Simulation summary

| Crystal | Case | Theory | Remark | Result |
|---|---|---|---|---|
| pristine Co(0001) | reaction CoCp(CO)2 → Co(C5H5)(CO)* + CO* (CoCp(CO)2 = dicarbonyl(cyclopentadienyl)cobalt), slab cell with a surface area of 0.84 nm² | rev-vdW-DF2//r2SCAN+rVV10 | r2SCAN+rVV10 missed its lab check on barriers | activation barrier relative to the adsorbed state 0.15 eV; E_TS − E(separated reactants) -2.39 eV |
| Mo(110), with half a layer of O in threefold hollows (2×1) | reaction RuCp2 → Ru(C5H5)* + C5H5* (RuCp2 = bis(cyclopentadienyl)ruthenium), 1.12 nm² cell | RPBE//r2SCAN+rVV10 | r2SCAN+rVV10 missed its lab check on barriers; a higher saddle may lie on the way | activation barrier relative to the adsorbed state 2.34 eV; E_TS − E(separated reactants) 2.71 eV |
| Si(100)-(2×1), with one H on each dimer atom, carrying the product of Mo(cht)(CO)3 → Mo(cht)(CO)2* + CO | reaction Mo(cht)(CO)2* + H2 → MoH(CO)2(cht·H)* (and then MoC9H10O2 leaves to the gas), slab cell with a surface area of 1.18 nm² | optB88-vdW//r2SCAN+rVV10 | not checked against measurements | activation barrier relative to the adsorbed state 1.09 eV; E_TS − E(separated reactants) 1.01 eV; reaction energy before product desorption, relative to the separated reactants 0.48 eV; reaction energy including product desorption, relative to the separated reactants 1.16 eV; E_des of the gaseous product 0.68 eV |
| Cu2O(100) with 5.6 bridging OH per nm² (a model of copper's native oxide), carrying the product of O-H* + CoCp2 → O-Co(C5H5)* + CpH | reaction Co(C5H5)* + H2 → CoH* + CpH, slab cell with a surface area of 1.43 nm² | HSE06-D3(BJ)//r2SCAN+rVV10 | not checked against measurements; a bond of the adsorbed molecule is much longer than in the gas; a spin crossing wasn't calculated; the precursor's own reaction is doubtful | activation barrier relative to the adsorbed state 0.83 eV |